Computed values

| compound | symmetry | method | Sc-3d N(E<sub>F</sub>) per eV per Sc atom | Rh-4d N(E<sub>F</sub>) per eV per Rh atom | B-2p N(E<sub>F</sub>) per eV per B atom |
|---|---|---|---|---|---|
| ScRhB4 | Cmmm | DFT-r2SCAN | 0.25 | 0.38 | 0.11 |